Compound, Symmetry, System, Method, Remark, Result, measured
HfZrGeTiO8, "I-4, No. 82", -, PBE, doubtful: the cell and its end members may not have kept one structure, mixing energy relative to HfZr2TiO8 and HfGe2TiO8 in the I-4 structure -50.10 meV/atom, -
rock-salt HoN, -, -, LAK, not the ground state, magnetic moment 2.00 μB per atom, saturation moment per atom = 4.6 μB (0 K)
MgSnN2(11-20) surface, "R3m, No. 160", film 6.8 angstroms in thickness, LDA, -, specific surface energy 1.61 J m⁻², -
In4AlP3As2(11-20) surface, "R3m, No. 160", film 4.2 angstroms in thickness, PBE, -, average nearest-neighbour interatomic distance 2.483 Å; separation of the film's two opposite outermost atomic planes 2.917 Å; minimum nearest-neighbour distance 2.339 Å, -
rock-salt NbC, Fm-3m, "(001) surface, 11.2 Å film", PBEsol, doubtful: it includes the strain energy of another functional's geometry, specific surface energy 1.64 J m⁻², NbC (Fm-3m): mean surface energy = 2.35 J/m²
pyrite FeS2, "Pa-3, No. 205", "neutral Fe antisite on the S site, periodic cell with 24 atoms", r²SCAN, -, total spin moment ms of the cell 2 μB; largest single-site spin moment (m_max) 2.491 μB, -
GeC, P63/mmc, "sheet, 1 layer", LDA, -, cleavage energy 0.21 J m⁻², -
NbSi2C3, "P3m1, No. 156", "B on the C site (next to 1 Nb and 3 Si), 1 of 12 replaced", RPBE, doubtful: it includes the strain energy of another functional's geometry, substitution energy 0.91 eV, -